Simulation summary

| Compound | Symmetry | Case | Theory | Remark | Result |
|---|---|---|---|---|---|
| SrCu2SnSb2 | No. 164 | neutral vacant copper site, 24-atom supercell | PBEsol | - | electronic density of states near the Fermi level (within about 0.4 eV) 0.270 states/eV per atom |
| Ti2MnTe6 | - | sheet | r²SCAN | - | electronic density of states near the Fermi level (within about 0.4 eV) 0.389 states/eV per atom; degree of spin polarisation around E_F 42.78 %; maximum atom-resolved spin moment 3.611 μ_B |
| Ba4PdSeI2 | No. 10 | - | HSE06 | - | electronic density of states near the Fermi level (within about 0.4 eV) 0.591 states/eV per atom |
| RuIr3(11-20) surface | No. 166 | t_film = 8.1 Å | LDA | - | work function φ 4.6 eV |
| Y2Zn2Al | - | thin (100)-oriented layer, thickness t ≈ 10 Å (ordered-cell indices), Gd substitution at the outermost Y sites | PBEsol | - | electronic density of states near the Fermi level (within about 0.2 eV) 1.127 states/eV per atom; degree of spin polarisation around E_F -22.39 %; maximum atom-resolved spin moment 7.062 μ_B |
| Y3InS | No. 63 | selenium on the sulfur site, 1 of 6 replaced | MS1 | doubtful: it includes the strain energy of another functional's geometry | substitution energy 0.7 eV |
| CoNiGe(110) surface | No. 26 | t_film = 10.0 Å | r²SCAN | - | surface formation energy 1.6 J/m^2 |
| Sr8N4O | No. 216 | - | PBEsol | - | mean atomic volume 24 Å³ per atom |